When Mg substituting for Ag (site 5 of 5) in Ag4Cu in P4/mmm (12.5% Mg) is calculated with WC, the density of states within about 0.4 eV of the Fermi energy is 0.279 states/eV per atom. When Ge substituting for Si (site 4 of 4) in IrPt2PdSi4 in Pm (12.5% Ge) is calculated with revTPSS, the density of states within about 0.4 eV of the Fermi energy is 0.243 states/eV per atom. When a hafnium-on-yttrium substitution (Hf_Y) (8-fold site) in Y5Si3 in P6_3/mcm (1 in 20) is calculated with HSE06, the density of states within about 0.4 eV of the Fermi energy is 0.462 states/eV per atom. When a gallium-on-zinc substitution (Ga_Zn) in ZnC in P6_3/mmc (6.25% Ga) is calculated with vdW-DF-cx, the density of states within about 0.4 eV of the Fermi energy is 0.152 states/eV per atom. When CaLaN4 in C2 is calculated with r2SCAN, the density of states within about 0.4 eV of the Fermi energy is 0.453 states/eV per atom. We ran v2-sregTM on a platinum-on-iron substitution (Pt_Fe) in Hf3Fe2Cu in P4/mmm (1 in 8) and found that its density of states within about 0.4 eV of the Fermi energy is 0.682 states/eV per atom and its spin polarization ratio near the Fermi energy is 16.20 %. When Pt2Ni3CuAl6 in Amm2 is calculated with BEEF-vdW, the density of states within about 0.4 eV of the Fermi energy is 0.320 states/eV per atom. We ran r2SCAN on a scandium-on-iridium substitution (Sc_Ir) (13-fold site) in Ir3Si in I4/mcm (1 in 24) and found that its density of states within about 0.4 eV of the Fermi energy is 0.541 states/eV per atom. We ran EV93 on a neutral rhenium-on-scandium antisite defect (Re_Sc) (next to 12 Re, 1 Sc and 3 U) in Sc3URe8 in P3m1 (36-atom cell) and found that its density of states within about 0.4 eV of the Fermi energy is 1.019 states/eV per atom, its spin polarization ratio near the Fermi energy is 10.06 %, its net magnetic moment of the simulation cell (spin only) is 4.293 Bohr magnetons and its largest atomic spin magnetic moment is 1.205 Bohr magnetons. When P substituting for Se (site 5 of 8) in TaSn2PtSe8 in P3m1 (1 in 32) is calculated with r2SCAN, the density of states within about 0.4 eV of the Fermi energy is 0.247 states/eV per atom. When a gallium-on-cadmium substitution (Ga_Cd) (site 3 of 3) in CuCd6InO8 in P-42m (1 in 12) is calculated with N12, the density of states within about 0.4 eV of the Fermi energy is 0.210 states/eV per atom, the net magnetic moment of the simulation cell (spin only) is 0.001 Bohr magnetons and the largest atomic spin magnetic moment is 0.000 Bohr magnetons. We ran MS-PBEl on YTiCu6 in Pmm2 and found that its density of states within about 0.4 eV of the Fermi energy is 0.558 states/eV per atom. When Y6Cu6InGe2 in C2/m is calculated with MS-B86bl, the density of states within about 0.4 eV of the Fermi energy is 0.614 states/eV per atom. When a sulfur-on-arsenic substitution (S_As) (next to 4 Ga) in Ga5Al3N6As2 in P3m1 (1 in 6) is calculated with r2SCAN, the density of states within about 0.4 eV of the Fermi energy is 0.074 states/eV per atom. We ran vdW-DF-cx on Mo substituting for Ir (site 2 of 2) in TaIr in Pmma (1 in 12) (remark: doubtful: the cell, or its vacuum, may be too small for this result) and found that its density of states within about 0.4 eV of the Fermi energy is 0.739 states/eV per atom. When a palladium-on-platinum substitution (Pd_Pt) in PtCuAl in P-3m1 (1 in 12) is calculated with HSEsol, the density of states within about 0.4 eV of the Fermi energy is 0.276 states/eV per atom. We ran PBEsol on a zirconium-on-manganese substitution (Zr_Mn) in B2 MnPd in Pm-3m (1 in 16) and found that its density of states within about 0.4 eV of the Fermi energy is 0.674 states/eV per atom, its spin polarization ratio near the Fermi energy is -2.41 %, its net magnetic moment of the simulation cell (spin only) is 4.48 Bohr magnetons and its largest atomic spin magnetic moment is 3.939 Bohr magnetons. When Co substituting for Cu in MgNi2Cu3 in C2/m (1 in 18) is calculated with r2SCAN, the density of states within about 0.4 eV of the Fermi energy is 0.599 states/eV per atom, the spin polarization ratio near the Fermi energy is -31.95 %, the net magnetic moment of the simulation cell (spin only) is 5.452 Bohr magnetons and the largest atomic spin magnetic moment is 1.666 Bohr magnetons. We ran SG4 on SnGe3PbC5 in R3m and found that its density of states within about 0.4 eV of the Fermi energy is 0.224 states/eV per atom. We ran r2SCAN+SOC on a neutral vacant niobium site (Va_Nb) in Nb3Ru in Pm-3n (32-atom cell) and found that its density of states within about 0.4 eV of the Fermi energy is 0.789 states/eV per atom. When Ge substituting for Ga in RuIr6Ga in P4/mmm (1 in 4) is calculated with HSE12s, the density of states within about 0.4 eV of the Fermi energy is 0.427 states/eV per atom. When SrPd3Au2 in P6/mmm is calculated with PBEsol, the density of states within about 0.4 eV of the Fermi energy is 0.592 states/eV per atom. We ran HSE06 on Ba2Mg6In in C2/m and found that its density of states within about 0.4 eV of the Fermi energy is 0.507 states/eV per atom. We ran r2SCAN on HfAuCu4 in F-43m and found that its density of states within about 0.4 eV of the Fermi energy is 0.406 states/eV per atom.